Simulation summary

DFT (PBEsol) gives orthorhombic Cs2Au2I5Br in Fmm2 a formation energy referenced to the I4/mmm phases of CsAuBr3 and CsAuI3 of -0.246 meV/atom.